Task: estimate the Boltzmann equation in r2SCAN result for 3R delafossite YCuO₂.
Answer: wave-like tunneling fraction of the lattice thermal conductivity at 300 K from the Boltzmann transport equation with r2SCAN 0.47 %, max-to-min anisotropy ratio of the phonon thermal conductivity at 300 K from r²SCAN BTE calculations 1.39, minimum over directions of the lattice thermal conductivity κl at 300 K from r2SCAN Boltzmann transport 18.17 W/m-K, mean fractional phonon linewidth at T = 300 K from r²SCAN Boltzmann transport calculations 1.76 % and isotropic average of the lattice thermal conductivity at 300 K at the r2SCAN level 20.5 W/m-K

Task: estimate the Boltzmann equation in r2SCAN result for SrSeO₄ in P2₁/c, monoclinic.
Answer: wave-like tunneling fraction of the lattice thermal conductivity at 300 K from the Boltzmann transport equation with r2SCAN 23.41 %, max-to-min anisotropy ratio of the phonon thermal conductivity at 300 K from r²SCAN BTE calculations 1.27, minimum over directions of the lattice thermal conductivity κl at 300 K from r2SCAN Boltzmann transport 1.36 W/m-K, average frequency-normalised phonon broadening at 300 K at the r2SCAN level 3.5 % and isotropic average of the lattice thermal conductivity at 300 K at the r2SCAN level 1.53 W/m-K

Q: What does Boltzmann equation in r2SCAN give for CdRuO₄ in P2/c, monoclinic?
A: The wave-like tunneling fraction of the lattice thermal conductivity at 300 K from the Boltzmann transport equation with r2SCAN is 16.73 % and the average frequency-normalised phonon broadening at 300 K at the r2SCAN level is 5.1 %.

Task: estimate the Boltzmann equation in r2SCAN+rVV10 result for Ga₂SnTe in I4̄2d, tetragonal.
Answer: wave-like tunneling fraction of the lattice thermal conductivity at 300 K from the Boltzmann transport equation with r2SCAN 1.59 %, max-to-min anisotropy ratio of the phonon thermal conductivity at 300 K from r²SCAN BTE calculations 1.15, minimum over directions of the lattice thermal conductivity κl at 300 K from r2SCAN Boltzmann transport 8.48 W/m-K, mean fractional phonon linewidth at T = 300 K from r²SCAN Boltzmann transport calculations 1.20 %, BTE-calculated mean phonon thermal conductivity κph at 300 K using the r²SCAN functional 9.33 W/m-K and average lattice thermal conductivity at 300 K for a grain size of 20 nm (r2SCAN+rVV10) 2.15 W/m-K

Task: estimate the Boltzmann equation in r2SCAN+rVV10 result for MgZnTeSe in R3m.
Answer: wave-like tunneling fraction of the lattice thermal conductivity at 300 K from the Boltzmann transport equation with r2SCAN 0.50 %, max-to-min anisotropy ratio of the phonon thermal conductivity at 300 K from r²SCAN BTE calculations 1.37, minimum over directions of the lattice thermal conductivity κl at 300 K from r2SCAN Boltzmann transport 11.01 W/m-K, mean fractional phonon linewidth at T = 300 K from r²SCAN Boltzmann transport calculations 0.87 % and average κ_lat (r2SCAN+vdW, 300 K) 13.7 W/m-K

Q: What does Boltzmann equation in r2SCAN+rVV10 give for Mg4Te3Se in P-4m2?
A: The wave-like tunneling fraction of the lattice thermal conductivity at 300 K from the Boltzmann transport equation with r2SCAN is 0.72 %, the max-to-min anisotropy ratio of the phonon thermal conductivity at 300 K from r²SCAN BTE calculations is 1.24, the lattice thermal conductivity along the least conductive direction at 300 K (dispersion-corrected r2SCAN) is 8.70 W/m-K, the mean fractional phonon linewidth at T = 300 K from r²SCAN Boltzmann transport calculations is 0.78 % and the BTE-calculated mean phonon thermal conductivity κph at 300 K using the r²SCAN functional is 10.09 W/m-K.

Task: estimate the Boltzmann equation in r2SCAN result for Sc2Ti2O7 in C2/m.
Answer: wave-like tunneling fraction of the lattice thermal conductivity at 300 K from the Boltzmann transport equation with r2SCAN 8.07 %, max-to-min anisotropy ratio of the phonon thermal conductivity at 300 K from r²SCAN BTE calculations 1.21, minimum over directions of the lattice thermal conductivity κl at 300 K from r2SCAN Boltzmann transport 6.42 W/m-K, mean fractional phonon linewidth at T = 300 K from r²SCAN Boltzmann transport calculations 2.85 % and isotropic average of the lattice thermal conductivity at 300 K at the r2SCAN level 6.93 W/m-K

Task: estimate the Boltzmann equation in r2SCAN result for inverse spinel MgIn₂O₄ in Imma, orthorhombic.
Answer: wave-like tunneling fraction of the lattice thermal conductivity at 300 K from the Boltzmann transport equation with r2SCAN 1.47 %, max-to-min anisotropy ratio of the phonon thermal conductivity at 300 K from r²SCAN BTE calculations 1.19, minimum over directions of the lattice thermal conductivity κl at 300 K from r2SCAN Boltzmann transport 18.14 W/m-K, mean fractional phonon linewidth at T = 300 K from r²SCAN Boltzmann transport calculations 1.26 % and BTE-calculated mean phonon thermal conductivity κph at 300 K using the r²SCAN functional 19.64 W/m-K

Task: estimate the Boltzmann equation in r2SCAN result for BeCdSn₂P₄ in I4̄, tetragonal.
Answer: wave-like tunneling fraction of the lattice thermal conductivity at 300 K from the Boltzmann transport equation with r2SCAN 0.28 %, max-to-min anisotropy ratio of the phonon thermal conductivity at 300 K from r²SCAN BTE calculations 1.08, minimum over directions of the lattice thermal conductivity κl at 300 K from r2SCAN Boltzmann transport 17.21 W/m-K, mean fractional phonon linewidth at T = 300 K from r²SCAN Boltzmann transport calculations 0.54 % and isotropic average of the lattice thermal conductivity at 300 K at the r2SCAN level 18.1 W/m-K

Task: estimate the Boltzmann equation in r2SCAN+rVV10 result for SrBiO₂I in Cmcm, orthorhombic.
Answer: wave-like tunneling fraction of the lattice thermal conductivity at 300 K from the Boltzmann transport equation with r2SCAN 2.97 %, max-to-min anisotropy ratio of the phonon thermal conductivity at 300 K from r²SCAN BTE calculations 4.40, minimum over directions of the lattice thermal conductivity κl at 300 K from r2SCAN Boltzmann transport 1.39 W/m-K, mean fractional phonon linewidth at T = 300 K from r²SCAN Boltzmann transport calculations 1.87 % and BTE-calculated mean phonon thermal conductivity κph at 300 K using the r²SCAN functional 3.85 W/m-K

Task: estimate the Boltzmann equation in r2SCAN+rVV10 result for LaWN3 in R3c.
Answer: wave-like tunneling fraction of the lattice thermal conductivity at 300 K from the Boltzmann transport equation with r2SCAN 6.38 %, max-to-min anisotropy ratio of the phonon thermal conductivity at 300 K from r²SCAN BTE calculations 1.08, minimum over directions of the lattice thermal conductivity κl at 300 K from r2SCAN Boltzmann transport 7.17 W/m-K, mean fractional phonon linewidth at T = 300 K from r²SCAN Boltzmann transport calculations 1.80 %, BTE-calculated mean phonon thermal conductivity κph at 300 K using the r²SCAN functional 7.55 W/m-K and average lattice thermal conductivity at 300 K for a grain size of 20 nm (r2SCAN+rVV10) 4.28 W/m-K

Q: What does Boltzmann equation in r2SCAN give for Ba₂Zn₇F₁₈ in P1̄, triclinic?
A: The wave-like tunneling fraction of the lattice thermal conductivity at 300 K from the Boltzmann transport equation with r2SCAN is 31.00 %, the max-to-min anisotropy ratio of the phonon thermal conductivity at 300 K from r²SCAN BTE calculations is 1.17, the minimum over directions of the lattice thermal conductivity κl at 300 K from r2SCAN Boltzmann transport is 1.66 W/m-K, the mean fractional phonon linewidth at T = 300 K from r²SCAN Boltzmann transport calculations is 4.70 % and the isotropic average of the lattice thermal conductivity at 300 K at the r2SCAN level is 1.83 W/m-K.